First-principles data

* SrCaTiSnO6 (Pmmm, No. 47): DFT-HSE06 (remark: doubtful: it includes the strain energy of another functional's geometry) formation energy referenced to the P4/mmm phases of Sr2TiSnO6 and Ca2TiSnO6 1.177 meV per atom